DFT results

The (001) surface plane of K$_2$PO$_3$F in Pnma, #62 (terminated by O (out of OF), with F (out of OF), K, P, 2 O, K, K, 2 O, P, K, OF, OF and K beneath, from the bulk band edges) was studied in HSE06, where its IP equals 7.20 eV. Within HSE06, the (101) surface plane of HfGeO$_4$ in I4$_1$/a, #88 (O-terminated, with Ge beneath, from the bulk band edges) is found to have an IP of 9.08 eV. The (001) surface plane of CuBiS$_2$ in Pnma, #62 (S-terminated, with Cu beneath, from the bulk band edges) was studied in r2SCAN+rVV10, where its IP equals 5.41 eV. Within HSE06, the (001) surface of ScAlO3 perovskite in Pnma (ending in 2 O over O, from the bulk band edges) is found to have an IP of 7.66 eV. Within r2SCAN+rVV10, the (010) surface plane of YPSe$_3$S in P$\bar{1}$, #2 (Se-terminated, with Se and PSe beneath, from the bulk band edges) is found to have an IP of 6.25 eV. Within HSE06, the (001) surface of BeSiSb2 in I-42d (ending in half a plane of BeSi over 2 Sb, from the bulk band edges) is found to have an IP of 4.80 eV. Within HSE06, the (01$\bar{1}$) surface plane of AuPS$_4$ in P$\bar{1}$, #2 (S-terminated, with S and S beneath, from the bulk band edges) is found to have an IP of 6.43 eV. Within HSE06, the (010) surface plane of FeAg$_2$GeSe$_4$ in Pmn2$_1$, #31 (Ag$_2$Se$_2$-terminated, with FeGeSe beneath, from the bulk band edges) is found to have an IP of 5.70 eV. Within r2SCAN+rVV10, the (001) surface plane of C$_{12}$H$_{16}$AgBF$_4$N$_4$O$_2$ in P$\bar{4}$, #81 (terminated by 2 H, with 2 H, 2 C, 2 H (out of H$_2$N$_2$), C$_2$O, 2 H, 2 C, 2 N (out of H$_2$N$_2$), 2 F and AgB beneath, from the bulk band edges) is found to have an IP of 4.01 eV. Within HSE06, the (10$\bar{1}$7) surface plane of alpha-FeNaO$_2$ in R$\bar{3}$m, #166 (terminated by a half-occupied layer of Na, with O beneath, from the bulk band edges) is found to have an IP of 4.75 eV. The (001) surface of Na(CH4ON2)Cl·H2O in C2 (ending in H over O, from the bulk band edges) was studied in r2SCAN+rVV10, where its IP equals 6.20 eV. The (110) surface plane of Fe$_2$Sr$_3$O$_5$ in Cmmm, #65 (terminated by a half-occupied layer of Sr, with O beneath, from the bulk band edges) was studied in r2SCAN+U, where its IP equals 3.55 eV. The (100) surface of Mn5O8 in C2/m (ending in Mn over 4 O, from the bulk band edges) was studied in HSE06, where its IP equals 5.27 eV. The (12$\bar{3}$2) surface plane of InLaBa$_3$O$_6$ in R$\bar{3}$c, #167 (terminated by a half-occupied layer of La$_2$O$_2$, with O, Ba and 2 O beneath, from the bulk band edges) was studied in r2SCAN, where its IP equals 3.90 eV. The (001) surface of Ca2InRhO6 in P21/c (ending in O over O, InRh, O, O and O, from the bulk band edges) was studied in HSE06, where its IP equals 6.63 eV. Within r2SCAN, the (101) surface plane of LaYAs$_2$O$_8$ in I$\bar{4}$, #82 (Y-terminated, with O beneath, from the bulk band edges) is found to have an IP of 6.64 eV.